Simulation summary

MgHf2O5 (magnesium hafnium oxide) [Cmcm, #63], missing Mg atom, growth conditions giving the lowest defect formation energy
functional: r2SCAN with HSE06 band edges
ΔEf(q = +3) with the Fermi energy at the VBM: 1.69 eV
ΔEf(q = +1) with the Fermi energy at the VBM: 2.87 eV
ΔEf(q = -1) with the Fermi energy at the VBM: 5.44 eV
ΔEf(q = -2) with the Fermi energy at the VBM: 7.69 eV

alpha-Mg2V2O7, N atom occupying an O lattice site, reduced coordinates (0.17, 0.13, 0.96), position 4e
functional: r2SCAN with HSE06 band edges
remark: further charges may be stable
charge-state transition level (+3/+2) referenced to the VBM: 0.29 eV
charge-state transition level (+3/+2) under the CBM: 4.50 eV
charge-state transition level (0/−1) referenced to the VBM: 2.54 eV
charge-state transition level (0/−1) under the CBM: 2.25 eV

RuIrO4 [Cmmm], (110) surface, ending in O over Ru and, on the other side, ending in O over Ir
functional: r²SCAN
average surface energy: 2.08 J m-2
mean direction-averaged surface stress (tensile positive): 2.2 N/m

cubic pyrochlore Y2Ge2O7, Y on the Ge site
functional: r2SCAN with HSE06 band edges
remark: further charges may be stable
full width at half maximum of the emission band at 300 K for electron capture at charge 0: 0.71 eV

CaGa2As2 (calcium gallium arsenide) [P6_3/mmc, #194], Se atom occupying an As lattice site, growth conditions giving the lowest defect formation energy
functional: r2SCAN with HSE06 band edges
energy of defect formation with the Fermi level at the gap centre: 1.89 eV

eta-Mn3N2 [I4/mmm], dilute Au solute
functional: r²SCAN
remark: it replaces Mn; with a chemical potential of -0.29 eV for the replaced atom
heat of solution ΔH_sol from the pure element: 1.53 eV

TiFe4Sn intermetallic [F-43m, #216], (110)-oriented surface, terminated by a half layer of Fe, with TiFe2Sn beneath
functional: r²SCAN
vacuum work function: 3.91 eV

ordered Ge0.5Si0.5S2 [I-4, #82], N atom occupying a S lattice site
functional: HSE
charge-state transition level (+1/0) referenced to the VBM: 0.39 eV
charge-state transition level (+1/0) under the CBM: 3.19 eV
charge-state transition level (0/−1) referenced to the VBM: 1.17 eV
charge-state transition level (0/−1) under the CBM: 2.41 eV

Rh3ZnIn3 intermetallic [R-3m, #166], (10-11)-oriented surface, Rh2ZnIn-terminated, with RhIn2 beneath
functional: r²SCAN
vacuum work function: 4.61 eV

Cs2WS4 (cesium tungsten sulfide) [Pnma, #62], (101)-oriented surface, Cs-terminated, with 2 S and S beneath, from the bulk band edges
functional: HSE
ionization potential (IP): 5.57 eV

CaIrF6 (calcium iridium fluoride) [C2/m, #12]
functional: r2SCAN+rVV10
energy above the ground-state hull: 23 meV per atom
atomization energy per atom: 4.52 eV atom⁻¹
density: 5.42 g/cc
formation energy per atom including spin-orbit coupling: -2.659 eV atom⁻¹
cohesive energy per atom with spin-orbit coupling (SOC): 4.46 eV atom⁻¹

TiV2O4 (titanium vanadium oxide) [Fd-3m, #227], neutral missing O atom, at the O-rich extreme
functional: r2SCAN+U
E_f: 6.25 eV

Cu2SiSeS2 [Imm2, #44], P atom occupying a Si lattice site, growth conditions giving the lowest defect formation energy
functional: r2SCAN with HSE06 band edges
energy of defect formation with the Fermi level at the gap centre: 1.94 eV

BaIn2Se4 (barium indium selenide) [Fddd, #70], In on the Se site, Wyckoff position 32h (0.02, 0.09, 0.75)
functional: r2SCAN+rVV10 with HSE06 band edges
remark: further charges may be stable
full width at half maximum of the emission band at 300 K for electron capture at charge +2: 0.35 eV

rutile GeO2 [P42/mnm], Ga on Ge's site next to N on O's site
functional: HSE
remark: Ga_Ge–N_O(+3) has rearranged away from the named sites
net spin moment at charge +3: 1 μ_B

C16H14N2O4Pb (010) surface [C2/c, #15], terminated by 2 H, with 2 H and C2N2 beneath, from the bulk band edges
functional: HSE
conduction band minimum below the vacuum level: 2.57 eV

ZnO [P63mc], Al migration by the interstitial mechanism, wurtzite, charge +3
functional: HSE
remark: In r2SCAN a form with the displaced host atom further from the guest, or the host further rearranged, lies up to 0.3 eV below the lowest compact form
migration energy in the (0 0 1) plane: 1.65 eV

Cu2HgIn2S5 [Cm], La on Hg's site
functional: HSE
charge-state transition level (+1/0) referenced to the VBM: 0.74 eV
charge-state transition level (+1/0) under the CBM: 0.00 eV

monoclinic HfO2 [P21/c], Ba on Hf's site next to Ba on Hf's site
functional: PBE0
pairing energy (Ba_Hf^-2 + Ba_Hf^-2 → (Ba_Hf-Ba_Hf)^-4, energy cost of separating the pair): 0.33 eV

Y2MnCoSi2C [Cm], (001) surface, ending in YSi over Co
functional: r²SCAN
vacuum work function: 3.16 eV

ScI3 (scandium iodide) [R-3, #148], Zr atom occupying a Sc lattice site, growth conditions giving the lowest defect formation energy
functional: r2SCAN+rVV10 with HSE06 band edges
ΔEf(q = +1) with the Fermi energy at the VBM: -1.52 eV
ΔEf(q = 0) with the Fermi energy at the VBM: 0.40 eV
ΔEf(q = -1) with the Fermi energy at the VBM: 3.02 eV

Hf2MnZn intermetallic [P4/mmm, #123], (100)-oriented surface, terminated by 2 Hf, with MnZn beneath
functional: r²SCAN
vacuum work function: 4.01 eV

BiAs0.75V0.25O4 [I4_1/a, #88], disordered solid solution
functional: r²SCAN
E_form: -1.60 eV atom⁻¹

CsKZrS3 [C2/c], K vacancy
functional: r2SCAN+rVV10 with HSE06 band edges
remark: further charges may be stable
charge-state transition level (+3/+1) referenced to the VBM: 0.25 eV
charge-state transition level (+3/+1) under the CBM: 2.75 eV
charge-state transition level (0/−1) referenced to the VBM: 0.80 eV
charge-state transition level (0/−1) under the CBM: 2.20 eV

Sc2In4O9 [P-3c1], O vacancy, site 12g at 0.04 0.36 0.92
functional: HSE
remark: further charges may be stable
charge-state transition level (+2/+1) referenced to the VBM: 2.75 eV
charge-state transition level (+2/+1) under the CBM: 1.26 eV
charge-state transition level (+1/0) referenced to the VBM: 2.81 eV
charge-state transition level (+1/0) under the CBM: 1.20 eV

rock-salt YN, interstitial H atom, growth conditions giving the lowest defect formation energy
functional: r2SCAN with HSE06 band edges
energy of defect formation with the Fermi level at the gap centre: 0.57 eV

Ca2TiSnSi2O10 [P-1], self-trapped electron
functional: r²SCAN
self-trapping energy EST: 0.92 eV
level position below the CBM: 1.94 eV
strain energy of the distorted lattice: 1.02 eV

LaNi3In6 intermetallic [Pmmn, #59], (001)-oriented surface, La-terminated, with 2 In beneath and, on the other side, In-terminated, with 2 In beneath
functional: r²SCAN
average surface energy: 1.02 J m-2
mean direction-averaged surface stress (tensile positive): 1.0 N/m

weberite-type Y3TaO7 [C222_1, #20], hole trapped by its own lattice distortion
functional: r²SCAN
self-trapping energy EST: 0.67 eV
level position above the VBM: 1.97 eV
strain energy of the distorted lattice: 1.30 eV

Li7TaO6 (lithium tantalum oxide) [R3, #146], Li self-interstitial
functional: r2SCAN with HSE06 band edges
remark: further charges may be stable
unpaired-electron count n_unp at a net charge of +1: 0.00
unpaired-electron count n_unp at a net charge of 0: 1

alpha-HgS, Hg on the S site, growth conditions giving the lowest defect formation energy
functional: r2SCAN+rVV10 with HSE06 band edges
remark: further charges may be stable
ΔEf(q = -4) with the Fermi energy at the VBM: 9.95 eV

Ho2NiSn6 [Cmmm], (110) surface, ending in Sn over Ho
functional: r²SCAN
vacuum work function: 4.12 eV